Simulation summary

Task: estimate the r2SCAN on HSE06 geometries result for N on Si's site next to Zn on Si's site in diamond cubic Si (Fd-3m) (charge 0, spin 1/2, about Cs symmetry, nucleus: Si with 4 Si at 2.36 to 2.38 Å, 3.86 Å from the atom with the most spin, mean of 2 alike) (remark: the isotropic part lacks core polarization).
Answer: isotropic hyperfine constant a(²⁹Si) -13.5 MHz and anisotropic ²⁹Si hyperfine constant b (A∥ = a + 2b) -4.17 MHz